Calculations on TaRhCoZn (I-4m2) with DFT-LDA (remark: doubtful: it includes the strain energy of another functional's geometry) yield a formation energy from the elements of -0.44 eV/atom.